Calculated properties

Calculations on hydrogen-terminated silicon (110) with one hydrogen atom on each outermost silicon atom with r2SCAN ΔSCF on r2SCAN+rVV10 geometries yield a Si 2p3/2 core-level binding energy of an interior atom about 4 Å below the surface (relative to vacuum, calibrated against one experimental peak) of 103.88 eV.